Calculated properties

## YPtP (space group P-6m2), (11-20) surface, 6.1 Å film
LDA results
work function: 4.32 eV

## Mn6SiGe3 (space group R3m)
r2SCAN results
density: 6.543 g/cm³
mean distance to the nearest neighbour: 2.502 Å
lattice constant a: 5.139 Å
lattice constant c: 19.16 Å
mean distance from Ge to its 6 nearest neighbours: 2.535 Å
mean distance from Si to its 6 nearest neighbours: 2.558 Å

## Al6PAs5 (space group C2), neutral Al vacancy (site 1 of 3), 48-atom cell
PBEsol results
remark: doubtful: the moment doesn't fit the electron count, so bands are partly filled on this k-mesh
net spin moment of the cell: 1.611 μB
largest spin moment on one atom: 0.222 μB

## SrMg6In6 (space group C2/m), neutral In_Mg (site 2 of 2), 26 atoms per supercell
r2SCAN+D3(BJ) results
density of states within about 0.4 eV of the Fermi level: 0.341 states/eV per atom

## K3TiNb2O9 (space group P-3m1), neutral Ti_Nb, 30 atoms per supercell
PBEsol results
density of states within about 0.4 eV of the Fermi level: 0.445 states/eV per atom

## MgPtSn (space group P-62m), (10-10) surface, 17.2 Å thick layer
r2SCAN+D3(BJ) results
work function: 4.52 eV

## IrCuB (space group Fdd2), (010) surface, 9.9 Å thick layer
HSE06 results
work function: 5.32 eV

## AuBi, (10-10) film, about 12 Å thick, with Sb for the outermost Bi
HSE06 results
work function: 4.51 eV